First-principles data

DFT (PBE) gives orthorhombic Ti3VSi4 (#47) a lowest optical phonon at the zone centre (negative if imaginary) of 81.79 cm⁻¹.